DFT results

According to r²SCAN+rVV10, β-K2SO4-type Cs$_{2}$ZnCl$_{4}$ has a mean on site force constant (Cs) of 27 N/m, a mean on site force constant (Zn) of 138 N/m and a mean on site force constant (Cl) of 62 N/m.
According to r²SCAN+rVV10, InSiS$_{3}$ (C2/m, #12) has a mean on site force constant (In) of 114 N/m, a mean on site force constant (Si) of 274 N/m and a mean on site force constant (S) of 148 N/m.
According to r²SCAN+U, CoMnCrO4 (P4122) has a mean on site force constant (Co) of 454 N/m, a mean on site force constant (Mn) of 185 N/m, a mean on site force constant (Cr) of 365 N/m and a mean on site force constant (O) of 242 N/m.
At the r²SCAN+rVV10 level, La$_{3}$Au$_{3}$Bi$_{4}$ (I$\bar{4}$3d, #220) shows a mean on site force constant (La) of 86 N/m, a mean on site force constant (Au) of 84 N/m and a mean on site force constant (Bi) of 98 N/m.